r2SCANh gives orthorhombic Cr₁₁MoSi₂₄ (F222, no. 22) an atomic volume of 12 A^3/atom. r2SCAN meta-GGA gives monoclinic Al₃Fe₇ (C2/m, no. 12) a calculated density of 6.36 g/cc, an energy above the lowest-energy combination of other phases of 36 meV per atom, a cohesive energy per atom of 4.52 eV per atom and a DOS(E_F) of 0.41 per eV per atom. r2SCAN+rVV10 predicts that In2TeS4 (I4/m) has a lowest hole effective mass in any crystal direction of 2.25 m0, a maximum eigenvalue of the hole effective-mass tensor of 2.77 m0, an energy separation between the VBM and the opposite-spin valence band edge of 0.00 eV and a VB1–VB2 splitting at the VBM of 0.42 eV. DFT (PBEsol) predicts that Hf2AlN MAX phase (P63/mmc) has an atomic volume of 15 A^3/atom. optB86b-vdW gives chalcopyrite As₂BeGe a magnetic moment of 0.0 μ_B/atom. HSE06 hybrid DFT gives Li3LuO3 (R-3) a calculated band gap of 6.3 eV. r2SCAN meta-GGA predicts that tetragonal Al₄NiZn (I4/mcm, no. 140) has an atomic volume of 15 A^3/atom. r2SCAN+rVV10 predicts that monoclinic C₂Mo₂Ti (C2/c, no. 15) has a magnetic moment of 0.0 μ_B/atom. HSE06 hybrid DFT gives orthorhombic Al₂₀Gd₁₁LuO₄₈ (F222, no. 22) a calculated band gap of 6.0 eV. derived from a search for surface states (r2SCAN+rVV10) predicts that monoclinic Ag₂MgS₄Si (Pc, no. 7) (remark: may differ on a face or cut of like energy) has a surface-to-bulk band gap ratio (semilocal DFT) of 91 %. the study of doping limits (r2SCAN, against HSE06's band edges) predicts that monoclinic calcium pyroniobate (P2₁, no. 4) has an n-type pinning energy below the CBM of 0.14 eV and an E_F − E_V at the p-type doping limit of 1.68 eV. DFT (PBEsol) predicts that orthorhombic dititanium nitride (Cmcm, no. 63) has a magnetic moment of 0.0 μ_B/atom. r2SCAN meta-GGA predicts that cubic titanium orthosilicate (F4̄3m, no. 216) has an electron polaron level below the CBM of 1.84 eV, an energy gain on self-trapping of an excess electron of 0.82 eV and an electron self-trapping energy at a metal or metalloid site of 0.82 eV. the study of a defect (r2SCAN, against HSE06's band edges) predicts that Fe at an interstitial site (Feᵢ) in trigonal O₆Sn₂Zr (P3̄1m, no. 162) has a defect formation energy (DFE) with E_F at the center of the band gap, under defect-favoring growth conditions of -0.07 eV and a formation energy of the interstitial with the Fermi level at midgap, referenced to the pure element of -0.16 eV. r2SCAN meta-GGA gives F at an interstitial site (Fᵢ) in orthorhombic Li₅Pd₅Sr₂ (Pmmm, no. 47) a F binding energy (one added atom) of 5.89 eV, a partial atomic volume of a single added F atom of 3.1 Å^3 and a net cell magnetic moment change ΔM for one added F atom of 0.00 μB. HSE06 hybrid DFT gives orthorhombic GeLiSbSe₃ (Pmn2₁, no. 31) a calculated minimum direct band gap of 0.50 eV and a calculated band gap with SOC of 0.32 eV. HSE06 with spin-orbit coupling gives Y3SnSe2 (C2/c) a calculated band gap of 0.0 eV. r2SCAN meta-GGA gives cubic SZn₂Zr₄ (Fd3̄m, no. 227) a B_0 of 112 GPa. r2SCAN meta-GGA gives rhombohedral C₂TaV (R3̄m, no. 166) a calculated density of 10.49 g/cc and a DOS(E_F) of 0.353 per eV per atom. r2SCAN meta-GGA gives tetragonal Pt₈Te (I4/mmm, no. 139) (remark: with most of the surface rearranged) a Wulff shape elongation of 1, a Wulff shape flatness of 1.04, a fraction of the Wulff shape covered by the predominant {hkl} family of 48.8 %, a weighted surface energy of the Wulff shape of 1.03 J/m2, a ΔE_f (5 nm particle) of 0.164 eV per atom and an equilibrium crystal shape (ECS) sphericity Ψ of 0.94. r2SCAN meta-GGA predicts that CaPt5As (P4/mmm) has a magnetic moment of 0.0 μ_B/atom. r2SCAN meta-GGA predicts that orthorhombic Bi₃O₇Ru (C222₁, no. 20) has a largest atomic magnetic moment of 1.32 μB, a saturation magnetic polarisation J_s of 0.00 T and an E(lowest non-FM order) − E(FM) of -164 meV per magnetic atom. r2SCAN meta-GGA gives tetragonal B₄CaFe₄(110) surface (P4₂/n, no. 86) a surface energy σ of 2.1 J/m2. r2SCAN meta-GGA predicts that triclinic CaMo₄Na₃O₁₆Tb (P1̄, no. 2) has an elastic shear modulus of 24 GPa and a modulus of elasticity of 61 GPa. r2SCAN meta-GGA predicts that orthorhombic MgSi (Cmcm, no. 63) has a magnetic moment of 0.0 μ_B/atom. the study of a defect in DD-RSH-CAM (with r2SCAN+rVV10's lattice and size correction) gives O at an interstitial site (Oᵢ) in orthorhombic BiBr₂F (Immm, no. 71) a donor level below the CBM (DD-RSH-CAM) of 3.58 eV, a DD-RSH-CAM acceptor transition level of the defect relative to the valence band maximum of 2.14 eV and a depth of the deepest CTL from the closest band edge (DD-RSH-CAM functional) of 2.14 eV. r2SCAN meta-GGA gives Zn3Ru4O12 (Im-3) a largest atomic magnetic moment of 1.31 μB, a saturation magnetic polarisation J_s of 0.57 T, a magnitude of the spin polarisation of the Fermi-level density of states of 100 % and an E(lowest non-FM order) − E(FM) of 37 meV per magnetic atom. r2SCAN meta-GGA gives La17TiSn6O36 (P1) an atomic volume of 17 A^3/atom. r2SCAN meta-GGA predicts that hexagonal As₂GeHf₃Os₃(101̄1) surface (P6̄2m, no. 189) has a work function of 4.1 eV. RPA on RPBE's orbitals, for r2SCAN+rVV10's lowest face predicts that rock-salt BaO (Fm-3m) has a RPA surface energy of 0.46 J/m2. r2SCAN meta-GGA gives orthorhombic In₃O₇V (Cmcm, no. 63) a magnetic moment of 0.0 μ_B/atom. r2SCAN meta-GGA predicts that cubic PRhSe (P2₁3, no. 198) has a ΔH_f of -0.7 eV per atom.